First-principles data

DFT-r2SCAN run on Fe3Zn10 in Fmm2, no. 42 finished: saturation magnetization = 0.47 T, degree of spin polarisation at the Fermi energy = -49 %